Computed values

crystal, space group, case, functional, remark, result
MoCrB4, "P6/mmm, hexagonal", -, r2SCAN meta-GGA, -, density of states within about 0.4 eV of the Fermi level 0.353 states/eV per atom; spin polarisation near the Fermi level 13.92 %; largest spin moment on one atom 2.228 μB
Au2Li2Mg6Ba, "Amm2, orthorhombic", -, r2SCAN meta-GGA, -, density of states within about 0.4 eV of the Fermi level 0.519 states/eV per atom
hexagonal NiMg2, -, -, revTPSS, -, density of states within about 0.4 eV of the Fermi level 0.495 states/eV per atom
Ti6NbAl5, P2/m, at 8 GPa, EV93, -, density of states within about 0.4 eV of the Fermi level 0.774 states/eV per atom
GePb5C5Sn, Pmm2, -, r2SCAN+rVV10, -, density of states within about 0.4 eV of the Fermi level 0.157 states/eV per atom
FeLuNO, "P4/mmm, tetragonal", spins 90° spiral, AM05, -, density of states within about 0.4 eV of the Fermi level 0.603 states/eV per atom; largest spin moment on one atom 3.325 μB; energy relative to the parallel start -12.76 meV per Fe atom
Ag5Te2Se, C2/c, -, DFT (PBEsol), "doubtful: the average over energy may be far from the value at the Fermi level itself, and can even change the other way", density of states within about 0.4 eV of the Fermi level 0.339 states/eV per atom
Ni6PdCo2Fe3, "Pm, monoclinic", -, SCAN, -, density of states within about 0.4 eV of the Fermi level 0.775 states/eV per atom; spin polarisation near the Fermi level -63.62 %; largest spin moment on one atom 3.055 μB
Ta3ReS8, P-6m2, +4.5% biaxial strain in the (0001) plane, rev-vdW-DF2, -, "density of states within about 0.4 eV of the Fermi level 0.632 states/eV per atom; energy relative to the unstrained cell 57.10 meV/atom; mean in-plane stress, positive in tension 10.16 GPa"
ScCu2Zn, P4/mmm, P4/mmm order with 33% unlike pairs, OFR2, -, density of states within about 0.4 eV of the Fermi level 0.542 states/eV per atom
Rh9CrV2, "P4/mmm, tetragonal", -, DFT (PBEsol), -, density of states within about 0.4 eV of the Fermi level 0.862 states/eV per atom; spin polarisation near the Fermi level 22.18 %; shear modulus (Hill average) 177.5 GPa; Young's modulus (Hill average) 440.0 GPa; elastic constant C11 455.4 GPa; elastic constant C12 193.4 GPa
Al2In5N3As4, "R3m, rhombohedral", -, DFT (PBEsol), -, density of states within about 0.4 eV of the Fermi level 0.086 states/eV per atom
Ga2ZnCo9, "P4/mmm, tetragonal", -, DFT (PBEsol), -, density of states within about 0.4 eV of the Fermi level 1.431 states/eV per atom; spin polarisation near the Fermi level -75.23 %; largest spin moment on one atom 1.574 μB
Ag10AuPt, "Cm, monoclinic", -, DFT (PBEsol), -, density of states within about 0.4 eV of the Fermi level 0.293 states/eV per atom
MoW2NbS8, "P3m1, trigonal", -, MS0, -, density of states within about 0.4 eV of the Fermi level 0.195 states/eV per atom
NbTa4CrB6, "P2/m, monoclinic", on the lattice of CrTa4NbC6, r2SCAN+rVV10, -, density of states within about 0.4 eV of the Fermi level 0.251 states/eV per atom